DFT results

Within DFT-r2SCAN, B82-Zr2Al is found to have a bulk modulus of 107 GPa.